DFT results

NbZrN (space group P4/nmm); HSE12s; D(E) averaged from about 0.2 eV below to about 0.2 eV above E_F 0.380 states/eV per atom